Calculated properties

## 3C-SiC, Pb_{C}, q = +3, S = 3/2, without phonon–carrier scattering, n_def = 1×10²⁰ cm⁻³
HSE06 (partly with r²SCAN force constants) + T-matrix and Boltzmann transport results
remark: the same calculation in r2SCAN missed its lab check on dopants that give free carriers; the defect's scattering is probably a little low; leaves out scattering by the defect's spin or reorientation; from a small supercell, whose images affect the defect strongly
lattice thermal conductivity at 300 K (with only the defect's force-constant change): 256 W/(m K)

## w-AlN, Ptᵢ, defect charge q = 0, n_def = 1 × 10^20 cm^-3, orientation-averaged
PBEsol (partly with r²SCAN force constants) + T-matrix and Boltzmann transport results
remark: the same calculation in r2SCAN missed its lab check
lattice thermal conductivity at 300 K (with only the defect's force-constant change, as if it had no mass): 129 W/(m K)

## zinc blende InP [F4̄3m, #216], Ptᵢ, zero net charge
HSE06 (partly with r²SCAN force constants) + T-matrix and Boltzmann transport results
remark: the same calculation in r2SCAN missed its lab check; rough, as it's largely extrapolated to long waves; from a small supercell, whose images affect the defect strongly; rough, as an atom is too loosely held to be harmonic
lattice thermal conductivity at 300 K (1e21 defects/cm³): 4.07 W/(m K)

## zinc-blende GaP [F-43m], Cr on Ga's site, charge -1, 4 unpaired electrons, no free-carrier scattering
HSE06 (partly with r²SCAN force constants) + T-matrix and Boltzmann transport results
remark: the same calculation in r2SCAN missed its lab check on dopants that give free carriers; the defect's scattering is probably a little low; leaves out scattering by the defect's spin or reorientation; rough, as its electronic state depends on the k-points
lattice thermal conductivity at 300 K (1e17 defects/cm³): 112 W/(m K)
lattice thermal conductivity at 300 K (1e18 defects/cm³): 99.4 W/(m K)
lattice thermal conductivity at 300 K (1e19 defects/cm³): 64.4 W/(m K)
lattice thermal conductivity at 300 K (1e20 defects/cm³): 29.6 W/(m K)
lattice thermal conductivity at 300 K (1e21 defects/cm³): 11.1 W/(m K)